First-principles data

β-Ga2O3 (C2/m), Fe on Ga's site, charge -1, spin 2, on the Ga site with 6 O at a mean 2.00 Å, about Cs symmetry, nucleus: Ga with 6 O at 1.89 to 2.11 Å, 3.04 Å from the atom with the most spin, mean of 2 alike / DD-PBE0 on HSE06 geometries (remark: rough, as it's sensitive to the k-mesh; the isotropic part lacks core polarization) / A_iso(⁶⁹Ga) -7.53 MHz / ⁶⁹Ga anisotropic hyperfine parameter b (A∥ = a + 2b) 0.58 MHz
α-quartz SiO2 (P3221, #154), Ga substitutional on Si next to K at an interstitial site, charge +1, spin 1/2, about C1 symmetry, nucleus: Ga with 4 O at 1.75 to 1.93 Å, part of the defect, 1.93 Å from the atom with the most spin / DD-PBE0 on HSE06 geometries (remark: HSE06, which gave the structure, may spread the hole too far; the isotropic part lacks core polarization) / A_iso(⁶⁹Ga) -77.4 MHz / ⁶⁹Ga anisotropic hyperfine parameter b (A∥ = a + 2b) -1.70 MHz
hexagonal GaN, B substitutional on Ga next to a Li substitutional on Ga, charge -1, spin 1/2, about C1 symmetry, nucleus: Ga with 4 N at 1.93 to 2.01 Å, 2.01 Å from the atom with the most spin / HSE (remark: the isotropic part lacks core polarization) / A_iso(⁶⁹Ga) -94.6 MHz / ⁶⁹Ga anisotropic hyperfine parameter b (A∥ = a + 2b) -1.17 MHz
InGaZnO4 (P2/m), Tc on Ga's site, Ga and Zn ordered in rows, charge 0, spin 2, about Cs symmetry, nucleus: Ga with 5 O at 1.91 to 2.02 Å, 3.15 Å from the atom with the most spin / HSE (remark: the isotropic part lacks core polarization) / A_iso(⁶⁹Ga) 23.6 MHz / ⁶⁹Ga anisotropic hyperfine parameter b (A∥ = a + 2b) 0.93 MHz
zinc-blende GaAs, Os substitutional on Ga, charge 0, spin 1/2, about C3v symmetry, nucleus: Ga with 4 As at 2.45 Å, 8.09 Å from the atom with the most spin, mean of 3 alike / HSE (remark: sensitive to the k-mesh; the isotropic part lacks core polarization) / A_iso(⁶⁹Ga) 32.1 MHz / ⁶⁹Ga anisotropic hyperfine parameter b (A∥ = a + 2b) 0.95 MHz
3C-GaP, O substitutional on P next to a S substitutional on P, charge +1, spin 1/2, about Cs symmetry, nucleus: Ga with 4 P at 2.35 to 2.36 Å, 3.93 Å from the atom with the most spin, mean of 2 alike / DD-PBE0 on HSE06 geometries (remark: this charge is never the stable one; the isotropic part lacks core polarization) / A_iso(⁶⁹Ga) 83.1 MHz / ⁶⁹Ga anisotropic hyperfine parameter b (A∥ = a + 2b) 5.37 MHz
monoclinic ZrO2 (P21/c, #14), Ga substitutional on Zr next to a Nb substitutional on Zr, charge -1, spin 1/2, about C1 symmetry, nucleus: Ga with 5 O at 1.93 to 2.09 Å, part of the defect, 3.15 Å from the atom with the most spin / PBEsol on HSE06 geometries (remark: the isotropic part lacks core polarization) / A_iso(⁶⁹Ga) 227 MHz / ⁶⁹Ga anisotropic hyperfine parameter b (A∥ = a + 2b) 0.80 MHz